First-principles data

Sc on Hf's site next to Sr on Hf's site in HfZrO4 in Pc (polar orthorhombic phase, Hf and Zr in alternate (001) planes, charge 0, spin 1/2, about C1 symmetry, nucleus: Zr with 7 O at 2.02 to 2.32 Å, 2.12 Å from the atom with the most spin) was studied in DD-PBE0 on HSE06 geometries (remark: a lower, rearranged state exists; the isotropic part is numerically unsure by about 3 MHz; the isotropic part lacks core polarization), where its ⁹¹Zr isotropic hyperfine coupling constant equals 13.9 MHz.

Within PBEsol on HSE06 geometries, the silicon–silicon complex (Si(Zr)–Si(Zr)) in baddeleyite (zirconia) (charge +1, spin 1/2, about C1 symmetry, nucleus: Zr with 7 O at 2.05 to 2.26 Å, 2.21 Å from the atom with the most spin) (remark: the isotropic part is numerically unsure by about 3 MHz; the isotropic part lacks core polarization) is found to have a ⁹¹Zr isotropic hyperfine coupling constant of 8.96 MHz.